Calculated properties

crystal  system  method  Bader partial charge on the reacting Cu atom in the transition-state structure [e]  Bader partial charge on the reacting C atom in the transition-state structure [e]  Bader partial charge on the reacting H atom in the transition-state structure [e]
clean Cu(111)  reaction Hf(OiPr)4 → C12H27HfO4* + H* (by C-H scission; Hf(OiPr)4 = tetraisopropoxohafnium), lateral cell area: 1.48 nm²  r2SCAN+rVV10  0.07  0.83  -0.26